Calculated properties

Task: estimate the HSE06@PBE result for orthorhombic Sb2Se3 (antimony(III) selenide) (space group Pnma, No. 62) (ε_[001] = -0.5%, uniaxial).
Answer: calculated band gap 1.17 eV
In experiments on unstrained Sb2Se3 (orthorhombic, Pnma), the band gap is 1.2 eV (0 K, approximate).

Q: What does revPBE give for trigonal ZnMgO2 (space group P3m1, No. 156) ((0001) plane strained biaxially by +3%, remaining dimensions unchanged)?
A: The hole mass (harmonic mean over directions) is 0.728 m_e, the energy relative to the unstrained cell is 18.17 meV/atom and the mean in-plane stress, positive in tension is 7.183 GPa.

Q: What does PW91 give for cubic PbTiO3 (space group Pm-3m)?
A: The bulk modulus is 175 GPa.
Experiment gives PbTiO3 (tetragonal perovskite, P4mm) a bulk modulus of 82.4 GPa (Birch-Murnaghan fit, K0' assumed 4.0, X-ray diffraction compression).

Task: estimate the DFT (LDA) result for cubic Bi2Cs (space group Fd-3m, No. 227) (remark: doubtful).
Answer: density of states within about 0.2 eV of the Fermi level 0.706 states/eV per atom